MgZnInSn (P3m1) was studied in LDA, where its calculated band gap equals 0.0 eV.
InAl<sub>2</sub>NAs<sub>2</sub> (I-4m2) ((001)-plane biaxial strain: +1%) was studied in SCAN+rVV10, where its calculated band gap equals 0.0 eV.
Ta<sub>3</sub>Mo<sub>5</sub> (Fmmm) was studied in HSE06, where its calculated band gap equals 0.0 eV.
Within HSE06, HgZn<sub>2</sub>CdTe<sub>4</sub> (Pm) is found to have a calculated band gap of 1.3 eV.
Within r²SCAN+rVV10, LuNi<sub>2</sub>Si<sub>2</sub> (I4/mmm) (+2% [100] uniaxial strain) is found to have a calculated band gap of 0.0 eV.
Within PBEsol, ScAl<sub>5</sub>N<sub>6</sub> (P31m) is found to have a calculated band gap of 3.8 eV.
InAl<sub>2</sub>P<sub>3</sub> (Imm2) ((001)-plane biaxial strain: -1.2%) was studied in TASK, where its calculated band gap equals 2.4 eV.
Within evGW0@r²SCAN, Cu<sub>2</sub>CdSiS<sub>2</sub>Se<sub>2</sub> (Fmm2) (pressurized to 0.5 GPa) is found to have a calculated band gap of 1.4 eV.